First-principles data

[PBE+D3(BJ)] ordered AlSe0.5S0.5 in R3m, No. 160: static dielectric constant = 8.3
[PBEsol] perite (PbBiO2Cl), biaxially strained by -3% in the (100) plane, cell otherwise fixed: static dielectric constant = 21.9